First-principles data

[LDA] Ni-doped tetragonal (P42/nmc) ZrO2 with Ni on 3.12% of cation sites and compensating vacancies on 1.56% of O sites, fully relaxed, single Zr31NiO63 SQS (remark: the same calculation in r2SCAN+rVV10 missed its lab check): relative energy with respect to the ferroelectric Pca2_1 phase = 0.5 meV per formula unit
[B2GP-PLYP-D3(BJ)//ωB97X-D3(BJ)] gaseous Cl2, name: chlorine: VIE = 11.40 eV, IP_ad = 11.32 eV, EA_ad = 2.54 eV
[r2SCAN+rVV10] monoclinic P21/c Hf0.5Zr0.5O2 with 6.25% cation-site Ga doping and 1.56% of O sites vacant for charge compensation, epitaxially strained to the (001) plane of the polar phase at -1% biaxial strain, in its own lowest-energy orientation, single Hf15Zr15Ga2O63 SQS: mean Bader charge on Ga atoms = 2.00 e, mean Bader charge on Hf atoms = 2.71 e, mean Bader charge on Zr atoms = 2.68 e, mean Bader charge on O atoms = -1.35 e
[r2SCAN+rVV10] single Ag atom adsorbed on Cu(111) (remark: this method missed its lab check on barriers): Ea for hopping along the fast-diffusion direction = 0.043 eV